HISS + one-dimensional multiphonon theory with HSE06 coupling run on cubic diamond (C), Mo(C) center, total magnetization (μB): 0 for q = +2, 1 for q = +1 (remark: the carrier changes its orbital on the way; such values missed their lab check badly, and real capture can be far faster) finished: direct non-radiative multiphonon capture cross-section for holes at 300 K, defect initially in charge state +1 = 3.8e-23 cm²
DD-r²SCAN + one-dimensional multiphonon theory with HSE06 coupling run on 4H-SiC, (Cl(C)–v(C)) defect complex, both defect sites at hexagonal (h) C positions, net magnetization 1 μB in charge state 0 and 0 μB in charge state -1 (remark: such values missed their lab check badly, and real capture can be far faster) finished: direct nonradiative multiphonon electron capture cross section at T = 300 K, initial charge state 0 = 1.7e-14 cm²
HISS + one-dimensional multiphonon theory with HSE06 coupling run on wurtzite GaN [P63mc, hexagonal], (Mn(Ga)–v(Ga)) defect complex, total magnetization (μB): 3 for q = -2, 4 for q = -3 (remark: a lower electronic state was found; from an extrapolated curve; other routes probably dominate; such values missed their lab check badly, and real capture can be far faster) finished: direct non-radiative multiphonon capture cross-section for holes at 300 K, defect initially in charge state -3 = 2e-22 cm²
r²SCAN + one-dimensional multiphonon theory with HSE06 coupling run on quartz (SiO2) [P3221, trigonal], (As(Si)–v(O)) defect complex, M_tot = 0 μ_B at q = +1, M_tot = 1 μ_B at q = 0, metastable state at q = 0 (remark: one vibration describes it poorly; such values missed their lab check badly, and real capture can be far faster) finished: direct non-radiative multiphonon capture cross-section for holes at 300 K, defect initially in charge state 0 = 3.7e-20 cm²
r²SCAN + one-dimensional multiphonon theory with HSE06 coupling run on InGaZnO4 [P2/m, monoclinic], P(O) center, ordered cation arrangement, O site bonded to 3 In and 1 Zn at 2.12 Å on average, net magnetization 1 μB (q = +4), 0 μB (q = +3) (remark: it has rearranged away from the named sites; one charge is never the lowest (negative U); an unsure charge correction; one vibration describes it poorly; from an extrapolated curve; near or past the s-wave limit, so it only shows fast capture; such values missed their lab check badly, and real capture can be far faster) finished: direct nonradiative multiphonon electron capture cross section at T = 300 K, initial charge state +4 = 2.2e-11 cm²
HISS + one-dimensional multiphonon theory with HSE06 coupling run on m-HfO2, (F(O)–H(i)) defect complex, O sublattice position coordinated by 3 Hf atoms, mean separation 2.08 Å, total spin magnetization 1 μB (charge state -1), 0 μB (charge state -2), metastable state of the -2 defect (remark: one charge is never the lowest (negative U); such values missed their lab check badly, and real capture can be far faster) finished: direct nonradiative multiphonon electron capture cross section at T = 300 K, initial charge state -1 = 3e-19 cm²
r²SCAN + one-dimensional multiphonon theory with HSE06 coupling run on β-Si3N4 [P63/m, hexagonal], (H(i)–O(i)) defect complex, M_tot = 1 μ_B at q = 0, M_tot = 0 μ_B at q = -1, metastable state at q = -1 (remark: one charge is never the lowest (negative U); from an extrapolated curve; near or past the s-wave limit, so it only shows fast capture; such values missed their lab check badly, and real capture can be far faster) finished: direct non-radiative multiphonon capture cross-section for holes at 300 K, defect initially in charge state -1 = 3e-14 cm²
HISS + one-dimensional multiphonon theory with HSE06 coupling run on hexagonal La2O3 [P-3m1], vacancy of La, net spin 1 μB at charge 0 and 0 μB at charge -1, in a metastable form at charge 0 (remark: the same atoms are lower as another defect; the host also self-traps holes; from an extrapolated curve; other routes probably dominate; near or past the s-wave limit, so it only shows fast capture; such values missed their lab check badly, and real capture can be far faster) finished: direct non-radiative multiphonon capture cross-section for holes at 300 K, defect initially in charge state -1 = 2.9e-14 cm²